* Cr3MnAs4 (P2/m, no. 10): DFT (r2SCAN) n(Cr 3d) per atom summed over filled states 4.9, EF-referenced center of mass of the occupied Cr 3d partial DOS -2.21 eV, n(Mn 3d) per atom summed over filled states 5.5, EF-referenced center of mass of the occupied Mn 3d partial DOS -3.48 eV, n(As 4s) per atom summed over filled states 1.7, EF-referenced center of mass of the occupied As 4s partial DOS -11.31 eV
* ScTi2Ir3 (P4/mmm): DFT (r2SCAN) n(Sc 3d) per atom summed over filled states 1.9, EF-referenced center of mass of the occupied Sc 3d partial DOS -2.66 eV, n(Ti 3d) per atom summed over filled states 2.8, EF-referenced center of mass of the occupied Ti 3d partial DOS -3.27 eV, n(Ir 5d) per atom summed over filled states 8.0, EF-referenced center of mass of the occupied Ir 5d partial DOS -3.57 eV